DFT results

HSE06 gives zinc thiogallate (ZnGa₂S₄) [I4̄2d] a calculated direct gap Eg^dir of 2.90 eV.
r2SCAN gives ZrRu₂O₆ [Pmn2₁] a crystal density of 6.39 g cm⁻³, an energy relative to competing phases of 45 meV per atom, an E_coh of 5.92 eV per atom and a density of states at the Fermi level of 0.26 per eV per atom.
r2SCAN gives In4AlN5 [P21] a calculated band gap of 0.8 eV.
r²SCAN+U gives HoCr₂O₅ [P1̄] a crystal density of 6.53 g cm⁻³ and an energy relative to competing phases of 81 meV per atom.
r2SCAN predicts that NbV5AuSn [Pmm2] has a formation energy of -0.1 eV per atom.
In experiments on Pd2As (palladoarsenide, P2/m), the density is 10.54 g/cm³ (X-ray density). r²SCAN+rVV10 gives Pd2As [Cmc21] a crystal density of 10.36 g cm⁻³, an E_coh of 4.37 eV per atom and a density of states at the Fermi level of 0.259 per eV per atom.
r2SCAN gives Sc3AlN4 [Pmn21] a formation energy of -2.0 eV per atom.
HSE06 predicts that NaFeSe2 [P1] has a calculated direct gap Eg^dir of 1.72 eV.
r²SCAN+rVV10 predicts that the (101) surface of Sc4As3 [Pnma] has a vacuum work function of 3.4 eV.
r2SCAN gives AgZnAlO₃ [P2₁] a formation energy of -1.9 eV per atom.
r²SCAN+rVV10 gives MgNi5As4 [P41] a formation energy of -0.3 eV per atom.
r2SCAN gives ThTi₆N₂ [P2₁2₁2] a formation energy of -0.9 eV per atom.
r²SCAN+U predicts that V2O2(AsO4) [P212121] (remark: the magnetic order is undecided) has a largest atomic magnetic moment of 1.43 Bohr magnetons, a magnetisation μ0M of 0.35 T and an E(lowest non-FM order) − E(FM) of 0.0 meV per magnetic atom.
r²SCAN+DMFT at 600 K with a fixed double counting, paramagnetic gives ThCr₂GeC [Cmcm] (double counting: fixed, bands: r2scan, kelvin: 600) a charge gap of the paramagnetic DMFT solution of 0.0 eV, a DMFT quasiparticle mass enhancement m*/mb of 1.39, a Sommerfeld coefficient γ per formula unit from DMFT of 11.5 mJ/(mol K²), a largest long-time local moment (z component, paramagnetic DMFT) of 0.41 Bohr magnetons and a maximum root-mean-square z component of the instantaneous local moment in DMFT of 2.01 Bohr magnetons.
r2SCAN predicts that Ba₂RuO₃N [Immm] has a mean atomic volume of 15 Å^3/atom.
r2SCAN gives BaVAg₆ [Pm] a mean atomic volume of 21 Å^3/atom.
r2SCAN predicts that BaHfWO₆ [P312] has a crystal density of 6.96 g cm⁻³, an energy relative to competing phases of 87 meV per atom and an E_coh of 6.81 eV per atom.
HSE06 predicts that KLaTc₂O₆ [Pmn2₁] has a total magnetic moment per atom of 0.0 μB per atom.
r2SCAN predicts that PbSn₂ [C2/m] has a modulus of elasticity in shear of 18 GPa and a modulus of elasticity in tension of 47 GPa.
r2SCAN gives ZrNbO₄ [C2/m] a largest atomic magnetic moment of 0.44 Bohr magnetons and a magnetisation μ0M of 0.16 T.
r2SCAN predicts that the (221) LuNi₃H surface [Pm3̄m] (ISPIN = 1) has a vacuum work function of 4.0 eV.
r²SCAN+rVV10 gives MoAgAsS [P6₃mc] a calculated band gap of 0.4 eV.
r2SCAN predicts that Ti5Cu8Ga3 [Pm-3m] has a formation energy of -0.2 eV per atom.
r2SCAN gives Mn₃Co₂Ga [Cmmm] (remark: the magnetic order is undecided) a total magnetic moment per atom of 2.1 μB per atom.